At the r2SCAN level, hexagonal LaSi10 (space group P6_3/mmc, #194) shows a real dielectric function ε_1(633 nm) of -5.9 and a dielectric loss factor ε″ at 633 nm wavelength of 42.
According to r2SCAN, tetragonal SmCo2B2 (space group I4/mmm, #139) has a real dielectric function ε_1(633 nm) of 1.9 and a dielectric loss factor ε″ at 633 nm wavelength of 17.
At the r2SCAN level, ScRhB4 (space group Cmmm) shows a real dielectric function ε_1(633 nm) of 13 and a dielectric loss factor ε″ at 633 nm wavelength of 15.
At the r2SCAN level, tetragonal MgAu3 (space group I4/mmm, #139) shows a real dielectric function ε_1(633 nm) of -14 and a dielectric loss factor ε″ at 633 nm wavelength of 8.7.
According to r2SCAN, orthorhombic SrLaGe3 (space group Cmcm, #63) has a real dielectric function ε_1(633 nm) of -2.4 and a dielectric loss factor ε″ at 633 nm wavelength of 11.
According to r2SCAN, orthorhombic Ti3AgN (space group Cmcm, #63) has a real dielectric function ε_1(633 nm) of -3.1 and a dielectric loss factor ε″ at 633 nm wavelength of 20.
According to r2SCAN, Ca2Cu6Sb5 (space group I4/mmm) has a real dielectric function ε_1(633 nm) of 8.7 and a dielectric loss factor ε″ at 633 nm wavelength of 19.
According to r2SCAN+rVV10, tetragonal Ag4SiTe5 (space group I4, #79) has a real dielectric function ε_1(633 nm) of 1.1 and a dielectric loss factor ε″ at 633 nm wavelength of 8.3.
At the r2SCAN level, rhombohedral Sr2Mg15In2 (space group R-3m, #166) shows a real dielectric function ε_1(633 nm) of -27 and a dielectric loss factor ε″ at 633 nm wavelength of 21.
At the r2SCAN level, tetragonal SrPt2Zn2 (space group I4/mmm, #139) shows a real dielectric function ε_1(633 nm) of -7.5 and a dielectric loss factor ε″ at 633 nm wavelength of 19.
At the r2SCAN level, MoPd2Si3 (space group Pmc21) shows a real dielectric function ε_1(633 nm) of 11 and a dielectric loss factor ε″ at 633 nm wavelength of 18.
According to r2SCAN, LaSc3Cu8 (space group P3m1) has a real dielectric function ε_1(633 nm) of -7.7 and a dielectric loss factor ε″ at 633 nm wavelength of 16.
According to r2SCAN, cubic HfZr3BN3 (space group Pm-3m, #221) has a real dielectric function ε_1(633 nm) of -3.0 and a dielectric loss factor ε″ at 633 nm wavelength of 12.
At the r2SCAN level, orthorhombic Nb3GaN (space group Cmcm, #63) shows a real dielectric function ε_1(633 nm) of 2.5 and a dielectric loss factor ε″ at 633 nm wavelength of 26.
At the r2SCAN level, Hf3Zr2As2 (space group C2/m) shows a real dielectric function ε_1(633 nm) of 1.4 and a dielectric loss factor ε″ at 633 nm wavelength of 21.
At the r2SCAN level, orthorhombic SrPdIn (space group Pbcm, #57) shows a real dielectric function ε_1(633 nm) of -8.3 and a dielectric loss factor ε″ at 633 nm wavelength of 15.
According to r2SCAN, monoclinic Ag3Zn (space group C2/m, #12) has a real dielectric function ε_1(633 nm) of -19 and a dielectric loss factor ε″ at 633 nm wavelength of 3.6.
At the r2SCAN level, orthorhombic MgAg5Au6 (space group Cmmm, #65) shows a real dielectric function ε_1(633 nm) of -15 and a dielectric loss factor ε″ at 633 nm wavelength of 4.0.
According to r2SCAN, tetragonal NbPt5Cu (space group P4/mmm, #123) has a real dielectric function ε_1(633 nm) of 20 and a dielectric loss factor ε″ at 633 nm wavelength of 29.
According to r2SCAN, HfZr3N (space group Cm) has a real dielectric function ε_1(633 nm) of 1.7 and a dielectric loss factor ε″ at 633 nm wavelength of 24.
According to r2SCAN+rVV10, orthorhombic RbSrSnSe3 (space group Cmcm, #63) has a real dielectric function ε_1(633 nm) of 4.3 and a dielectric loss factor ε″ at 633 nm wavelength of 0.52.
According to r2SCAN, monoclinic Sr6CuAg2 (space group C2/m, #12) has a real dielectric function ε_1(633 nm) of -9.5 and a dielectric loss factor ε″ at 633 nm wavelength of 6.0.
At the r2SCAN level, Ti3NbIn2 (space group Cmmm) shows a real dielectric function ε_1(633 nm) of 0.54 and a dielectric loss factor ε″ at 633 nm wavelength of 26.
According to r2SCAN, rhombohedral Sc4SeS2 (space group R-3m, #166) has a real dielectric function ε_1(633 nm) of -6.3 and a dielectric loss factor ε″ at 633 nm wavelength of 9.1.
At the r2SCAN level, orthorhombic HfPt2Cu (space group Pmmn, #59) shows a real dielectric function ε_1(633 nm) of 1.7 and a dielectric loss factor ε″ at 633 nm wavelength of 22.
At the r2SCAN level, Sr2Pd4SnSb3 (space group P-4m2) shows a real dielectric function ε_1(633 nm) of -7.3 and a dielectric loss factor ε″ at 633 nm wavelength of 8.5.
According to r2SCAN, trigonal Mg3Pt2 (space group P-3m1, #164) has a real dielectric function ε_1(633 nm) of -6.8 and a dielectric loss factor ε″ at 633 nm wavelength of 14.
At the r2SCAN level, tetragonal CaPtAu2 (space group P4/mmm, #123) shows a real dielectric function ε_1(633 nm) of -12 and a dielectric loss factor ε″ at 633 nm wavelength of 17.
According to r2SCAN, LiNi3Ge (space group Cmcm) has a real dielectric function ε_1(633 nm) of -6.4 and a dielectric loss factor ε″ at 633 nm wavelength of 17.
At the r2SCAN level, PdSn (space group Pnma) shows a real dielectric function ε_1(633 nm) of -5.3 and a dielectric loss factor ε″ at 633 nm wavelength of 25.
At the r2SCAN level, monoclinic PtAu3 (space group C2/m, #12) shows a real dielectric function ε_1(633 nm) of -8.8 and a dielectric loss factor ε″ at 633 nm wavelength of 16.
At the r2SCAN level, rhombohedral LaRu2PdGa4 (space group R-3m, #166) shows a real dielectric function ε_1(633 nm) of -1.6 and a dielectric loss factor ε″ at 633 nm wavelength of 15.